Simulation summary

| formula | symmetry | system | functional | remark | result |
|---|---|---|---|---|---|
| Th2AlAu3 | P-6m2 | - | MACE-MPA-0 (machine-learned potential) | - | elastic stiffness constant C44 33.97 GPa; Poisson's ratio (Voigt–Reuss–Hill average) 0.347; longitudinal sound velocity v_l (polycrystalline) 3.357 km s⁻¹; transverse sound velocity v_t of the polycrystalline aggregate 1.624 km s⁻¹; elastic Debye temperature θ_D 190.9 K |
| cubic BaZrO3 | - | on the lattice of SrZrO3 | PBEsol | doubtful | hole effective mass (harmonic mean over directions) 1.171 mₑ |
| Y2BiO2 | I4/mmm | +1.5% biaxial strain in the (001) plane | r²SCAN | - | E(ε) − E(0) 5.366 meV atom⁻¹; mean biaxial stress (tension positive) 2.754 GPa |
| SrAg4AsBi | R3m | - | WC | - | N(E) within ~0.2 eV of E_F 0.181 states/eV per atom |